Calculated properties

Q: What does r²SCAN+rVV10 give for an N atom (in H3N2; bonded to 2 H and N, and to Ni of the surface) of the adsorbed product of the step N2H4 → NHNH2* + H* (N2H4 dissociates at a bond to H) on bare Ni(111) (coverage 1.20 per nm²) (remark: the product may have lower forms)?
A: The N–H bond length is 1.02 Å, the N-N bond distance is 1.45 Å, the r(N_ads–Ni_surf) is 1.99 Å and the vertical position with respect to the top non-H surface atom prior to adsorption is 2.0 Å.

Task: estimate the r²SCAN+rVV10 result for an N atom (bonded to 2 H and C, and to Zn of the surface; donating an H bond to F) of intact adsorbed aniline on fluorinated ZnO(10-10) surface of wurtzite, 11.9 F per nm² (coverage = 0.75/nm2) (remark: the surface is metastable, as it has a lower form; a bond of the surface opens).
Answer: N–H bond length 1.02 Å, N–C bond length 1.45 Å, r(N_ads–Zn_surf) 2.03 Å, d(H···F) of the donated H-bond 2.02 Å and vertical position with respect to the top non-H surface atom prior to adsorption 1.4 Å

Q: What does r²SCAN+rVV10 give for an N atom (in H7N3Ta; bonded to 2 H and Ta; one of 2 alike) of the adsorbed product of the step N-H* + N-Ta(NH2)4* → (N)2Ta(NH2)3* + NH3 (earlier: TaCl5 binds at N-H and loses Cl as HCl, then NH3 replaces the grafted group's Cl with NH2, releasing HCl (four times)) on AlN(10-10) surface with every topmost Al capped by one NH2 and every topmost N by one H (coverage = 1.08/nm2) (remark: one NH2 had gained or lost an atom beforehand, which the equation doesn't show; the product may have lower forms)?
A: The N–H bond length is 1.01 Å, the N–Ta bond length is 2.02 Å and the vertical position with respect to the top non-H surface atom prior to adsorption is 2.6 Å.

Q: What does r²SCAN+rVV10 give for an N atom (bonded to H and 2 C, and to Si of the surface) of intact adsorbed HNEtMe on CoSi2(111) (bare, Si-Co-Si termination) (coverage = 0.91/nm2)?
A: The N–H bond length is 1.02 Å, the length of the shortest nitrogen–carbon bond is 1.49 Å, the longest N–C bond length is 1.50 Å, the r(N_ads–Si_surf) is 1.96 Å and the vertical position with respect to the top non-H surface atom prior to adsorption is 1.9 Å.

Task: estimate the r²SCAN+rVV10 result for a surface N atom (bonded to H and 2 Si; donating an H bond to N; level with the adsorbate-free surface's top heavy atom) beside reacted acetic acid (split into C2H3O2 (on Si) and H (on N)) on bare β-Si3N4(10-10) (coverage 0.76 per nm²) (remark: other products may be lower).
Answer: N–H bond length 1.03 Å, length of the shortest nitrogen–silicon bond 1.69 Å, longest N–Si bond length 1.72 Å and d(H···N) of the donated H-bond 2.05 Å

Task: estimate the r²SCAN+rVV10 result for an N atom (bonded to H, N and C; donating an H bond to O) of intact adsorbed benzotriazole on clean anatase TiO2(101) (coverage = 0.86/nm2).
Answer: N–H bond length 1.04 Å, N-N bond distance 1.35 Å, N–C bond length 1.35 Å, d(H···O) of the donated H-bond 1.70 Å and vertical position with respect to the top non-H surface atom prior to adsorption 1.8 Å